Computed values

formula; case; functional; quadrupole coupling eQVzz/h of ⁶⁹Ga [MHz]; net spin on the atom (in its Voronoi cell) [electrons]
GaN; antisite N on the Ga sublattice, charge -1, spin 1/2, about Cs symmetry, nucleus: Ga with 4 N at 1.85 to 1.97 Å, 3.65 Å from the atom with the most spin, mean of 2 alike; r²SCAN on HSE06 geometries; -27.7; 0.000